Calculated properties

[transition-state theory on rev-vdW-DF2//r2SCAN+rVV10 (no better than guessing on published processes)] Si0.5Ge0.5(100)-(2×1), with one H on each dimer atom versus amorphous SiO2 with 4.1 OH per nm², initial uptake of HfCl4 after the inhibitor (dimethylamino)trimethylsilane (100 Pa; a full layer wherever it stays), precursor pressure of 10 Pa (remark: this method missed its lab check on sticking probabilities; first steps on ideal surfaces, not a film's selectivity; one patch of a glass that a learned potential made; the limits are for a further step that takes 1 s or no time; the slab has a lower form; this approach missed its lab check on selectivity; uptake on SiO2 may be too high): lower bound on log10 of the ratio of the uptake rate on H-terminated SiGe to that on SiO₂ at 150 °C = 1.3, lower bound on log10 of the ratio of the uptake rate on H-terminated SiGe to that on SiO₂ at 250 °C = 1.4, upper bound on log10 of the uptake rate ratio of H-terminated SiGe to SiO₂ at 150 °C = 3.8, upper bound on log10 of the uptake rate ratio of H-terminated SiGe to SiO₂ at 250 °C = 3.2